Relaxed structures from a DFT study of these cases:
- the open step along [11-2] on the (111) surface of Co (Fm-3m); unreconstructed, one layer high, from the vicinal (243) surface with terraces 7.3 Å wide
- the (243) surface of Co (Fm-3m); unreconstructed, vicinal to (111)

They can include metastable forms, forms that only their symmetry keeps from distorting, and reference structures, such as a clean host or a free molecule. Many lattices were held, and may come from another functional.

A slab (54 Co atoms, net moment 88.7 μB), relaxed in PBEsol:
54
Lattice="4.2404 0 0 -1.4135 7.6118 0 0 0 29" pbc="T T F"
Co 0.358 6.831 6.108
Co 3.886 0.325 6.387
Co 1.772 1.515 6.696
Co -0.351 2.677 6.988
Co 1.773 3.867 7.288
Co -0.339 5.04 7.564
Co 1.791 6.21 7.862
Co -0.345 7.409 8.239
Co 3.19 0.981 8.551
Co 1.058 2.172 8.862
Co 3.171 3.338 9.176
Co 1.05 4.524 9.497
Co -1.058 5.699 9.828
Co 1.07 6.88 10.157
Co 0.359 0.455 10.497
Co 2.473 1.64 10.812
Co 0.349 2.824 11.128
Co 2.469 4.004 11.445
Co 0.347 5.187 11.766
Co 2.468 6.364 12.089
Co 0.352 7.546 12.409
Co 3.885 1.113 12.731
Co 1.763 2.297 13.047
Co -0.36 3.478 13.371
Co 1.762 4.656 13.694
Co -0.357 5.84 14.013
Co 1.766 7.017 14.343
Co 1.061 0.595 14.657
Co 3.184 1.772 14.987
Co 1.065 2.955 15.306
Co 3.187 4.134 15.629
Co 1.064 5.315 15.953
Co -1.058 6.498 16.269
Co 2.475 0.066 16.591
Co 0.359 1.248 16.911
Co 2.479 2.425 17.234
Co 0.358 3.608 17.555
Co 2.478 4.787 17.872
Co 0.354 5.972 18.188
Co 2.468 7.157 18.503
Co 1.757 0.731 18.843
Co -0.356 1.913 19.172
Co 1.777 3.087 19.503
Co -0.344 4.273 19.824
Co 1.769 5.44 20.138
Co -0.363 6.631 20.449
Co 3.172 0.203 20.761
Co 1.036 1.401 21.138
Co 3.166 2.572 21.436
Co 1.054 3.745 21.712
Co 3.178 4.934 22.012
Co 1.055 6.097 22.304
Co -1.059 7.286 22.613
Co 2.469 0.78 22.892

A slab (39 Co atoms, net moment 64.7 μB), relaxed in PBEsol:
39
Lattice="4.2404 0 0 -1.4135 7.6118 0 0 0 24.2" pbc="T T F"
Co 2.113 0.464 6.12
Co -0.014 1.57 6.397
Co 2.118 2.758 6.708
Co -0.003 3.924 6.999
Co 2.119 5.11 7.301
Co 0.002 6.284 7.572
Co 2.138 7.455 7.868
Co 1.419 1.04 8.254
Co 3.545 2.225 8.562
Co 1.41 3.414 8.876
Co -0.72 4.584 9.186
Co 1.401 5.772 9.502
Co -0.704 6.945 9.839
Co 2.837 0.514 10.169
Co 0.714 1.703 10.512
Co 2.835 2.888 10.827
Co 0.711 4.076 11.143
Co 2.825 5.253 11.46
Co 0.703 6.436 11.778
Co 0 0 12.1
Co 2.124 1.176 12.422
Co 0.002 2.359 12.74
Co 2.116 3.536 13.057
Co -0.008 4.723 13.373
Co 2.113 5.909 13.688
Co -0.01 7.098 14.031
Co 3.531 0.667 14.361
Co 1.426 1.84 14.698
Co 3.547 3.027 15.014
Co 1.416 4.198 15.324
Co -0.718 5.387 15.638
Co 1.408 6.572 15.946
Co 0.689 0.157 16.332
Co 2.825 1.328 16.628
Co 0.708 2.502 16.899
Co 2.83 3.688 17.201
Co 0.709 4.854 17.492
Co 2.84 6.042 17.803
Co 0.714 7.147 18.08
